r2SCAN+rVV10 predicts that one Ne atom in a-SiO$_2$ with a low mass density (at one supercell's bottleneck, ringed by 8 Si and 8 O atoms and centred 2.29 Å from the nearest atom of the empty host, with a closest Ne–O contact of 2.51 Å) (remark: not checked against measurements; the glass is a bond-switching model) has a gas permeation barrier, taken as the maximum insertion energy along the easiest path through the glass with respect to the free gas of 0.12 eV, an E$_a$ for diffusion (highest transition state on the easiest route through the glass vs. the most stable site) of 0.27 eV and a zero-point vibrational energy correction to the permeation barrier height of 0.02 eV. r2SCAN+rVV10 predicts that one H2O molecule in glassy phosphosilicate network of composition Si$_{32}$P$_4$O$_{74}$ with 0.125 P atoms per Si (remark: not checked against measurements; the glass is a bond-switching model; in some cells a lower path may be missing, or one of the path's saddles is unconfirmed, so the barrier may be too low) has a median activation energy of permeability for 5 model cells (peak of the lowest-barrier path across the glass, gas-phase reference) of 0.13 eV, a permeation activation energy E$_P$ including zero-point energy (highest point of the easiest path across the glass, gas-phase reference, 5-cell median) of 0.24 eV, a median diffusion barrier over 5 cells (highest point on the lowest-barrier path through the glass, relative to the lowest-energy site) of 0.77 eV and a migration energy E$_m$ including zero-point energy (highest point of the easiest path across the glass, relative to the most stable site, 5-cell median) of 0.76 eV. r2SCAN on r2SCAN+rVV10 geometries gives one NH3 molecule in silicon (amorphous, hydrogenated, 10 at.% H, cell formula H$_{12}$Si$_{108}$) (bottleneck of one supercell, 10-atom Si ring, centered 1.32 Å from the nearest atom of the pristine host, shortest guest–host distance 1.62 Å for H···H) (remark: not checked against measurements; a learned potential made the glass; for the intact gas, which may also react with the glass; a lower path may be missing) a gas permeation barrier, taken as the maximum insertion energy along the easiest path through the glass with respect to the free gas of 3.60 eV and an E$_a$ for diffusion (highest transition state on the easiest route through the glass vs. the most stable site) of 4.60 eV. r2SCAN on r2SCAN+rVV10 geometries predicts that one H2 molecule in organosilicate glass (SiCOH) with one methyl group to three Si (modelled as Si30C10O55H30) (at one cell's bottleneck, centred 2.11 Å from the nearest atom of the undisturbed glass, closest contact H to H 2.25 Å) (remark: not checked against measurements; the glass is a bond-switching model; the top is approximate, as no saddle converged) has a gas permeation barrier, taken as the maximum insertion energy along the easiest path through the glass with respect to the free gas of 0.24 eV and an E$_a$ for diffusion (highest transition state on the easiest route through the glass vs. the most stable site) of 0.27 eV. r2SCAN on r2SCAN+rVV10 geometries gives one triplet O2 molecule in porous carbon-doped oxide (SiCOH) with a methyl-to-silicon ratio of 2:3 (Si$_{27}$C$_{18}$O$_{45}$H$_{54}$ supercell) (in the limiting constriction of one cell, whose centre lies 3 Å from the nearest atom of the undistorted network, shortest contact 2.84 Å for O···H) (remark: not checked against measurements; the glass is a bond-switching model; the search can miss sites where the gas takes an electron or reacts; a lower path may be missing; the top is approximate, as no saddle converged) a gas permeation barrier, taken as the maximum insertion energy along the easiest path through the glass with respect to the free gas of -0.04 eV and an E$_a$ for diffusion (highest transition state on the easiest route through the glass vs. the most stable site) of 0.01 eV. PBE0-D3(BJ) on r2SCAN+rVV10 geometries gives one Kr atom in fluorine-doped silicate glass (SiOF) with 7 at% F (Si$_{36}$F$_8$O$_{68}$ supercell) (in the limiting constriction of one cell, whose centre lies 2.34 Å from the nearest atom of the undistorted network, shortest contact 2.87 Å for Kr···F) (remark: not checked against measurements; the glass is a bond-switching model) a gas permeation barrier, taken as the maximum insertion energy along the easiest path through the glass with respect to the free gas of 0.50 eV and an E$_a$ for diffusion (highest transition state on the easiest route through the glass vs. the most stable site) of 0.80 eV. PBE0-D3(BJ) on r2SCAN+rVV10 geometries predicts that one Ne atom in B/P co-doped amorphous silica (3 B and 2 P per 14 Si, Si$_{28}$B$_6$P$_4$O$_{75}$ supercell) (remark: not checked against measurements; the glass is a bond-switching model; in some cells the top is approximate, as no saddle converged) has a median activation energy of permeability for 5 model cells (peak of the lowest-barrier path across the glass, gas-phase reference) of 0.38 eV and a median diffusion barrier over 5 cells (highest point on the lowest-barrier path through the glass, relative to the lowest-energy site) of 0.46 eV. r2SCAN on r2SCAN+rVV10 geometries gives one triplet O2 molecule in a-Si$_4$O$_5$N$_2$ (passing through a ring of 6 Si, 3 N and 3 O at one cell's bottleneck, centered 1.85 Å from the nearest atom of the glass before gas insertion, closest approach O to O 2.47 Å) (remark: not checked against measurements; a learned potential made the glass; the search can miss sites where the gas takes an electron or reacts) a gas permeation barrier, taken as the maximum insertion energy along the easiest path through the glass with respect to the free gas of 1.21 eV and an E$_a$ for diffusion (highest transition state on the easiest route through the glass vs. the most stable site) of 1.30 eV. PBE0-D3(BJ) on r2SCAN+rVV10 geometries predicts that one CH4 molecule in organosilicate glass (SiCOH) with CH2 as a quarter of its bridges (modelled as Si32C16O48H32) (at one cell's bottleneck, centred 1.63 Å from the nearest atom of the undisturbed glass, closest contact H to H 1.97 Å) (remark: not checked against measurements; the glass is a bond-switching model; one of the path's saddles is unconfirmed, so the barrier may be too low) has a gas permeation barrier, taken as the maximum insertion energy along the easiest path through the glass with respect to the free gas of 0.35 eV and an E$_a$ for diffusion (highest transition state on the easiest route through the glass vs. the most stable site) of 0.67 eV. PBE0-D3(BJ) on r2SCAN+rVV10 geometries gives one H2O molecule in hydrogen-free a-SiOC containing 9 at.% carbon (Si$_{42}$C$_{10}$O$_{64}$ cell) (in the limiting constriction of one cell, whose centre lies 2.4 Å from the nearest atom of the undistorted network, shortest contact 1.98 Å for H···O) (remark: not checked against measurements; the glass is a bond-switching model; for the intact gas, which may also react with the glass; the gas only turns or shifts at the saddle; the top is approximate, as no saddle converged) a gas permeation barrier, taken as the maximum insertion energy along the easiest path through the glass with respect to the free gas of -0.06 eV and an E$_a$ for diffusion (highest transition state on the easiest route through the glass vs. the most stable site) of 0.67 eV. r2SCAN+rVV10 gives one NO molecule in hydrogenated amorphous silicon carbide (SiC:H) with 42% H (modelled as Si40C44H60) (at one cell's bottleneck, centred 1.61 Å from the nearest atom of the undisturbed glass, closest contact N to H 1.92 Å) (remark: not checked against measurements; the glass is a bond-switching model; the search can miss sites where the gas takes an electron or reacts; for the intact gas, which may also react with the glass) a gas permeation barrier, taken as the maximum insertion energy along the easiest path through the glass with respect to the free gas of 0.74 eV, an E$_a$ for diffusion (highest transition state on the easiest route through the glass vs. the most stable site) of 0.98 eV and a zero-point vibrational energy correction to the permeation barrier height of 0.05 eV. rev-vdW-DF2 on r2SCAN+rVV10 geometries predicts that one Kr atom in amorphous hydrogenated silicon nitride (SiN:H) with 20 atomic percent hydrogen (simulation cell Si$_{44}$N$_{62}$H$_{26}$) (in a ring of 7 Si and 7 N atoms at the bottleneck of a single cell, with a closest contact of 2.42 Å (Kr–H), centered 1.71 Å from the nearest atom in the unperturbed amorphous structure) (remark: not checked against measurements; the glass is a bond-switching model; bonds of the glass change) has a gas permeation barrier, taken as the maximum insertion energy along the easiest path through the glass with respect to the free gas of 4.06 eV and an E$_a$ for diffusion (highest transition state on the easiest route through the glass vs. the most stable site) of 3.23 eV. rev-vdW-DF2 on r2SCAN+rVV10 geometries gives one CO molecule in hydrogenated a-SiCN containing 21 atom % H (Si$_{46}$N$_{32}$C$_{26}$H$_{28}$ supercell) (at the diffusion bottleneck of one supercell, ring containing 11 Si, 7 C and 4 N, centred 1.87 Å from the nearest atom of the undistorted network, closest approach O···H 2.07 Å) (remark: not checked against measurements; the glass is a bond-switching model; for the intact gas, which may also react with the glass) a gas permeation barrier, taken as the maximum insertion energy along the easiest path through the glass with respect to the free gas of 0.58 eV. rev-vdW-DF2 on r2SCAN+rVV10 geometries predicts that one Kr atom in a-Si$_2$N$_2$O (bottleneck of one simulation cell, ring of 5 Si + 4 N + 1 O, centred 2.04 Å from the closest atom of the pristine glass, closest contact Kr···Si 2.46 Å) (remark: not checked against measurements; a learned potential made the glass) has a gas permeation barrier, taken as the maximum insertion energy along the easiest path through the glass with respect to the free gas of 6.30 eV and an E$_a$ for diffusion (highest transition state on the easiest route through the glass vs. the most stable site) of 5.25 eV. PBE0-D3(BJ) on r2SCAN+rVV10 geometries predicts that one Ar atom in amorphous Ta2O5 (remark: not checked against measurements; a learned potential made the glass; in some cells one of the path's saddles is unconfirmed, so the barrier may be too low) has a median activation energy of permeability for 5 model cells (peak of the lowest-barrier path across the glass, gas-phase reference) of 3.33 eV and a median diffusion barrier over 5 cells (highest point on the lowest-barrier path through the glass, relative to the lowest-energy site) of 3.02 eV. rev-vdW-DF2 on r2SCAN+rVV10 geometries gives one Ne atom in hydrogenated a-SiCN containing 39 atom % H (Si$_{36}$N$_{22}$C$_{28}$H$_{54}$ supercell) (at the diffusion bottleneck of one supercell, ring containing 13 Si, 10 C and 3 N, centred 2 Å from the nearest atom of the undistorted network, closest approach Ne···H 2.12 Å) (remark: not checked against measurements; the glass is a bond-switching model) a gas permeation barrier, taken as the maximum insertion energy along the easiest path through the glass with respect to the free gas of 0.26 eV and an E$_a$ for diffusion (highest transition state on the easiest route through the glass vs. the most stable site) of 0.35 eV. PBE0-D3(BJ) on r2SCAN+rVV10 geometries predicts that one Ar atom in a-GeS$_2$ (in the limiting constriction of one cell, whose centre lies 2.17 Å from the nearest atom of the undistorted network, shortest contact 3.23 Å for Ar···S) (remark: not checked against measurements; a learned potential made the glass; the top is approximate, as no saddle converged) has a gas permeation barrier, taken as the maximum insertion energy along the easiest path through the glass with respect to the free gas of 0.41 eV and an E$_a$ for diffusion (highest transition state on the easiest route through the glass vs. the most stable site) of 0.52 eV. r2SCAN on r2SCAN+rVV10 geometries predicts that one NH3 molecule in non-crystalline SiOCN with 11 atom % H (represented by Si$_{40}$O$_{40}$N$_{18}$C$_{10}$H$_{14}$) (remark: not checked against measurements; the glass is a bond-switching model) has a median activation energy of permeability for 5 model cells (peak of the lowest-barrier path across the glass, gas-phase reference) of 0.66 eV and a median diffusion barrier over 5 cells (highest point on the lowest-barrier path through the glass, relative to the lowest-energy site) of 1.21 eV. rev-vdW-DF2 on r2SCAN+rVV10 geometries predicts that one Kr atom in a-Al$_2$O$_3$ (bottleneck of one cell, ring atoms: 6 Al and 6 O, center to nearest atom of unperturbed glass: 1.17 Å, shortest contact: 2.39 Å for Kr–Al) (remark: not checked against measurements; a learned potential made the glass; bonds of the glass change; a lower path may be missing) has a gas permeation barrier, taken as the maximum insertion energy along the easiest path through the glass with respect to the free gas of 7.33 eV and an E$_a$ for diffusion (highest transition state on the easiest route through the glass vs. the most stable site) of 5.98 eV. PBE0-D3(BJ) on r2SCAN+rVV10 geometries gives one CO2 molecule in amorphous organosilicate dielectric (SiCOH) containing one -CH3 group per silicon atom (simulated as Si$_{22}$C$_{22}$O$_{33}$H$_{66}$) (in the limiting constriction of one cell, whose centre lies 0.97 Å from the nearest atom of the undistorted network, shortest contact 2.51 Å for O···H) (remark: not checked against measurements; the glass is a bond-switching model; a lower path may be missing) a gas permeation barrier, taken as the maximum insertion energy along the easiest path through the glass with respect to the free gas of 0.08 eV and an E$_a$ for diffusion (highest transition state on the easiest route through the glass vs. the most stable site) of 0.41 eV. PBE0-D3(BJ) on r2SCAN+rVV10 geometries gives one H2 molecule in amorphous carbon hydrogenated to 36 at.% H (model composition C$_{96}$H$_{54}$) (bottleneck of one supercell, 21-atom C ring, centered 1.46 Å from the nearest atom of the pristine host, shortest guest–host distance 1.82 Å for H···H) (remark: the same calculation in r2SCAN+rVV10 missed its lab check on average over such films; the glass is a bond-switching model) a gas permeation barrier, taken as the maximum insertion energy along the easiest path through the glass with respect to the free gas of 0.53 eV and an E$_a$ for diffusion (highest transition state on the easiest route through the glass vs. the most stable site) of 0.71 eV. rev-vdW-DF2 on r2SCAN+rVV10 geometries predicts that one Ne atom in non-crystalline SiO$_2$ with 1 mol of OH per 6 mol of Si (simulation cell Si$_{36}$O$_{75}$H$_6$) (remark: not checked against measurements; the glass is a bond-switching model; in some cells the top is approximate, as no saddle converged) has a median activation energy of permeability for 5 model cells (peak of the lowest-barrier path across the glass, gas-phase reference) of 0.48 eV and a median diffusion barrier over 5 cells (highest point on the lowest-barrier path through the glass, relative to the lowest-energy site) of 0.59 eV. PBE0-D3(BJ) on r2SCAN+rVV10 geometries gives one Ar atom in a-HfSiO$_4$ (at one supercell's bottleneck, ringed by 4 Hf, 2 Si and 6 O atoms and centred 2.01 Å from the nearest atom of the empty host, with a closest Ar–O contact of 2.61 Å) (remark: not checked against measurements; a learned potential made the glass; the top is approximate, as no saddle converged) a gas permeation barrier, taken as the maximum insertion energy along the easiest path through the glass with respect to the free gas of 1.55 eV and an E$_a$ for diffusion (highest transition state on the easiest route through the glass vs. the most stable site) of 1.85 eV.